DFT results

r2SCAN+rVV10 gives Sr-doped tetragonal (P42/nmc) ZrO2 with Sr on 3.12% of cation sites and compensating vacancies on 1.56% of O sites (clamped to the polar phase's (111) plane at 0% biaxial strain, in its own lowest orientation, one quasi-random Zr31SrO63 cell) a mean Bader charge of Sr of 1.59 e, a mean Bader charge of Zr of 2.69 e and a mean Bader charge of O of -1.35 e.